Calculations on a (10-10)-oriented surface of Ni4Si5 (space group P6_3/mmc, hexagonal) (spin polarization neglected) with DFT (r2SCAN) yield a surface energy per unit area of 1.51 J m⁻².
Calculations on a (11-20)-oriented surface of ThRhAl (space group P-62m, hexagonal) with DFT (r2SCAN) yield a surface energy per unit area of 1.45 J m⁻².
With r2SCAN+rVV10, we obtain for a (10-10)-oriented surface of wurtzite aluminium arsenide a surface energy per unit area of 0.88 J m⁻².
Calculations on the (0001) surface of Sc8Ti9WB36 (space group R-3m) with DFT (PBEsol) yield a surface energy per unit area of 3.67 J m⁻².
Calculations on the (110) surface of MgCd2ZnSe4 (space group I-4) with r2SCAN+rVV10 yield a surface energy per unit area of 0.53 J m⁻².
Calculations on a (001)-oriented surface of SnIBr (tin(II) bromide iodide) (space group Pnma, orthorhombic) with r2SCAN+rVV10 yield a surface energy per unit area of 0.23 J m⁻².
Calculations on a (210)-oriented surface of Gd3GaN (space group Pm-3m, cubic) with DFT (r2SCAN) yield a surface energy per unit area of 1.30 J m⁻².
Calculations on a (210)-oriented surface of orthorhombic TiNiSi (space group Pnma, orthorhombic) (spin polarization neglected) with DFT (r2SCAN) yield a surface energy per unit area of 2.25 J m⁻².
With r2SCAN+rVV10, we obtain for a (10-14)-oriented surface of UTaC2 (space group R-3m, rhombohedral) a surface energy per unit area of 2.07 J m⁻².
Calculations on a (100)-oriented surface of Sr2Sn (space group Pnma, orthorhombic) with r2SCAN+rVV10 yield a surface energy per unit area of 0.67 J m⁻².
Calculations on a (301)-oriented surface of Tb2MgGe2 (space group P4/mbm, tetragonal) with DFT (r2SCAN) yield a surface energy per unit area of 1.33 J m⁻².
Calculations on a (111)-oriented surface of Zr2Pt (space group I4/mcm, tetragonal) with DFT (r2SCAN) yield a surface energy per unit area of 1.93 J m⁻².
Calculations on the (001) surface of Ti4CO (space group Imma) with DFT (r2SCAN) yield a surface energy per unit area of 1.95 J m⁻².
With DFT (r2SCAN), we obtain for a (010)-oriented surface of ZnScAlO4 (space group Cmcm, orthorhombic) a surface energy per unit area of 1.35 J m⁻².
Calculations on a (20-21)-oriented surface of ScCuGe (space group P-62m, hexagonal) with DFT (r2SCAN) yield a surface energy per unit area of 1.52 J m⁻².
With DFT (r2SCAN), we obtain for the (010) surface of Pb16Zn4Ti3GeNb8O48 (space group Cm) (remark: perhaps lowered by a distortion) a surface energy per unit area of 0.99 J m⁻².